* Au2BrF in #109: SevenNet-0+D3(BJ) (machine-learned potential) (remark: doubtful: it relaxed to a cell whose proportions differ from the given one's by over 8%) formation energy -0.36 eV atom⁻¹
* LuSc2LaO6 in #146: PBE (remark: doubtful: it includes the strain energy of another functional's geometry) formation energy -3.47 eV atom⁻¹
* anti-Ruddlesden-Popper Ba4Sb2O in I4/mmm: PBE formation energy -1.55 eV atom⁻¹
* Ge4O5 in #87: LDA (remark: doubtful: it relaxed to a cell whose proportions differ from the given one's by over 8%) formation energy -1.02 eV atom⁻¹
* ScAlN2 in R-3m: optB86b-vdW (remark: doubtful: it includes the strain energy of another functional's geometry) formation energy -1.73 eV atom⁻¹
* ordered In0.5Al0.25Ga0.25Sb in #156: PET-OMAD-S (machine-learned potential) formation energy -0.08 eV atom⁻¹
* ordered Ba0.5Sr0.5TiO3 in #6: r²SCAN (remark: doubtful: it includes the strain energy of another functional's geometry) formation energy -3.43 eV atom⁻¹
* BAl5N6 in #155: LDA formation energy -1.66 eV atom⁻¹
* In2PCl in #160: PBE+D3(BJ) formation energy -0.27 eV atom⁻¹
* SnBaS3 in #160: PBE formation energy -0.67 eV atom⁻¹
* Fe2BiTiO6 in #146: SCAN (remark: not the ground state; doubtful: it includes the strain energy of another functional's geometry) formation energy -1.96 eV atom⁻¹
* HfZrN2 in Pmmn: r²SCAN formation energy -1.89 eV atom⁻¹